First-principles data

r2SCAN predicts that an O atom (bonded to 1 In, 1 Ga and 2 Zn; 2.67 Å from the defect) at interstitial H (charge -1; as H on metal; nearest metals Zn at 1.7 Å, In at 1.9 Å, Zn at 3.2 Å, Ga at 3.3 Å and Ga at 3.3 Å) in amorphous In-Ga-Zn-O (In:Ga:Zn = 1:1:2) (remark: not checked against measurements; a learned potential made the glass; usually not the lowest form at this charge; without the cell's charged background, about 0.2 eV higher per unit of positive charge; with the core hole its sign may differ) has an initial-state ΔBE(O 1s) vs. the O mean in the defect-free film of 0.03 eV and a ΔEB(O 1s, initial state) with respect to the same site in the defect-free cell of -0.27 eV.
r2SCAN gives an O atom (bonded to 2 In, 1 Ga and 1 Zn; 3.33 Å from the defect) at an O vacancy (charge +2; the missing O was bonded to 3 In and 1 Ga; nearest metals In at 2.2 Å, Ga at 2.4 Å, In at 2.4 Å, In at 2.6 Å and Ga at 3.4 Å) in a-InGaZnO4 (remark: not checked against measurements; a learned potential made the glass; without the cell's charged background, about 0.2 eV higher per unit of positive charge; with the core hole its sign may differ) an initial-state ΔBE(O 1s) vs. the O mean in the defect-free film of 0.65 eV and a ΔEB(O 1s, initial state) with respect to the same site in the defect-free cell of -0.04 eV.
r2SCAN gives an O atom (bonded to 3 In; 1.72 Å from the defect) at interstitial H (charge +1; as a hydroxyl; nearest metals In at 2.4 Å, In at 2.6 Å, In at 2.8 Å, In at 2.9 Å and In at 3.4 Å) in amorphous In-Ga-Zn-O (In:Ga:Zn = 3:1:2) (remark: not checked against measurements; a learned potential made the glass; without the cell's charged background, about 0.2 eV higher per unit of positive charge; with the core hole its sign may differ) an initial-state ΔBE(O 1s) vs. the O mean in the defect-free film of -0.05 eV and a ΔEB(O 1s, initial state) with respect to the same site in the defect-free cell of -0.07 eV.
r2SCAN gives an O atom (bonded to 2 Ga and 2 Zn; 3.87 Å from the defect) at an O vacancy holding two H (charge +2; as one H on metal and a hydroxyl; the missing O was bonded to 2 Ga and 2 Zn; nearest metals Ga at 1.8 Å, Zn at 2.6 Å, Zn at 2.9 Å, Ga at 3.0 Å and Zn at 3.1 Å) in non-crystalline Ga-Zn oxide of metal composition Ga:Zn = 1:1 (remark: not checked against measurements; a learned potential made the glass; without the cell's charged background, about 0.2 eV higher per unit of positive charge; with the core hole its sign may differ) an initial-state ΔBE(O 1s) vs. the O mean in the defect-free film of 0.34 eV and a ΔEB(O 1s, initial state) with respect to the same site in the defect-free cell of 0.05 eV.
r2SCAN predicts that an O atom (bonded to 1 Ga and 3 Zn; 2.73 Å from the defect) at an O vacancy (charge +2; the missing O was bonded to 1 Ga and 3 Zn; nearest metals Zn at 1.9 Å, Zn at 2.4 Å, Ga at 2.8 Å, Zn at 3.0 Å and Zn at 3.1 Å) in amorphous In-Ga-Zn oxide (In:Ga:Zn = 1:3:6) (remark: not checked against measurements; a learned potential made the glass; without the cell's charged background, about 0.2 eV higher per unit of positive charge; with the core hole its sign may differ) has an initial-state ΔBE(O 1s) vs. the O mean in the defect-free film of 0.01 eV and a ΔEB(O 1s, initial state) with respect to the same site in the defect-free cell of 0.02 eV.
r2SCAN gives an O atom (bonded to 2 In and 1 Ga; 2.68 Å from the defect) at interstitial H (charge -1; as a hydroxyl; nearest metals Zn at 2.4 Å, Zn at 2.6 Å, In at 2.7 Å, In at 2.7 Å and Zn at 2.8 Å) in amorphous In-Ga-Zn oxide (In:Ga:Zn = 2:1:3) (remark: not checked against measurements; a learned potential made the glass; it may ionize in a larger cell; metals trap two of the electrons, and in HSE06 such forms are almost never as stable as charge +1; includes a lasting rearrangement of the glass; without the cell's charged background, about 0.2 eV higher per unit of positive charge; with the core hole its sign may differ) an initial-state ΔBE(O 1s) vs. the O mean in the defect-free film of -0.27 eV and a ΔEB(O 1s, initial state) with respect to the same site in the defect-free cell of -0.40 eV.
r2SCAN gives an O atom (bonded to 3 In; 3.47 Å from the defect) at an O vacancy (charge +2; the missing O was bonded to 3 In; nearest metals In at 1.9 Å, In at 2.2 Å, In at 2.6 Å, In at 3.5 Å and In at 3.7 Å) in amorphous In-Ga-Zn-O (In:Ga:Zn = 10:1:1) (remark: not checked against measurements; a learned potential made the glass; the structure isn't a minimum in HSE06; includes a lasting rearrangement of the glass; without the cell's charged background, about 0.2 eV higher per unit of positive charge; with the core hole its sign may differ) an initial-state ΔBE(O 1s) vs. the O mean in the defect-free film of -0.39 eV and a ΔEB(O 1s, initial state) with respect to the same site in the defect-free cell of 0.12 eV.
r2SCAN gives an O atom (neighbours Ga at 1.82 Å (which has 4 O), In at 2.10 Å (6 O), In at 2.21 Å (6 O); 2.4 Å from the defect) at interstitial H (charge -1; as H on metal; nearest metals In at 1.8 Å, In at 2.0 Å, Ga at 2.4 Å, In at 2.9 Å and In at 3.5 Å) in non-crystalline In-Ga oxide of metal composition In:Ga = 3:1 (remark: not checked against measurements; a learned potential made the glass; usually not the lowest form at this charge; includes a lasting rearrangement of the glass; without the cell's charged background, about 0.2 eV higher per unit of positive charge; with the core hole its sign may differ) an initial-state ΔBE(O 1s) vs. the O mean in the defect-free film of -0.04 eV and a ΔEB(O 1s, initial state) with respect to the same site in the defect-free cell of -0.56 eV.
r2SCAN gives an O atom (of a hydroxyl; neighbours Ga at 1.95 Å (which has 5 O), In at 2.09 Å (6 O), In at 2.49 Å (6 O); H at 0.971 Å; 0.97 Å from the defect) at interstitial H (charge +1; as a hydroxyl; nearest metals Ga at 2.5 Å, Ga at 2.6 Å, In at 2.7 Å, In at 3.0 Å and In at 3.0 Å) in non-crystalline In-Ga oxide of metal composition In:Ga = 1:1 (remark: not checked against measurements; a learned potential made the glass; without the cell's charged background, about 0.2 eV higher per unit of positive charge; with the core hole its sign may differ) an initial-state ΔBE(O 1s) vs. the O mean in the defect-free film of 0.94 eV and a ΔEB(O 1s, initial state) with respect to the same site in the defect-free cell of 1.91 eV.
r2SCAN gives an O atom (bonded to 3 In and 1 Zn; 3.74 Å from the defect) at interstitial H (charge -1; as a hydroxyl; nearest metals Zn at 2.1 Å, In at 2.5 Å, In at 2.5 Å, In at 2.6 Å and In at 3.2 Å) in non-crystalline In-Zn oxide of metal composition In:Zn = 5:1 (remark: not checked against measurements; a learned potential made the glass; it may ionize in a larger cell; metals trap two of the electrons, and in HSE06 such forms are almost never as stable as charge +1; without the cell's charged background, about 0.2 eV higher per unit of positive charge; with the core hole its sign may differ) an initial-state ΔBE(O 1s) vs. the O mean in the defect-free film of -0.41 eV and a ΔEB(O 1s, initial state) with respect to the same site in the defect-free cell of -0.05 eV.
r2SCAN predicts that an O atom (bonded to 1 In, 1 Ga and 1 Zn; to 2 In and 2 Zn without the defect; 3.49 Å from the defect) at interstitial H (charge -1; as a hydroxyl; nearest metals Zn at 2.5 Å, Ga at 2.5 Å, Zn at 2.5 Å, In at 2.6 Å and In at 2.8 Å) in amorphous In-Ga-Zn-O (In:Ga:Zn = 3:1:1) (remark: not checked against measurements; a learned potential made the glass; it may ionize in a larger cell; metals trap two of the electrons, and in HSE06 such forms are almost never as stable as charge +1; includes a lasting rearrangement of the glass; without the cell's charged background, about 0.2 eV higher per unit of positive charge; with the core hole its sign may differ) has an initial-state ΔBE(O 1s) vs. the O mean in the defect-free film of -0.46 eV and a ΔEB(O 1s, initial state) with respect to the same site in the defect-free cell of 0.02 eV.
r2SCAN gives an O atom (bonded to 1 In, 1 Ga and 2 Zn; 3.14 Å from the defect) at an O vacancy (charge 0; the missing O was bonded to 2 In and 2 Ga; nearest metals Ga at 1.5 Å, Ga at 1.9 Å, In at 2.4 Å, In at 2.5 Å and Zn at 3.5 Å) in amorphous In-Ga-Zn-O (In:Ga:Zn = 4:2:3) (remark: not checked against measurements; a learned potential made the glass; it may ionize in a larger cell; with the core hole its sign may differ) an initial-state ΔBE(O 1s) vs. the O mean in the defect-free film of 0.31 eV and a ΔEB(O 1s, initial state) with respect to the same site in the defect-free cell of -0.15 eV.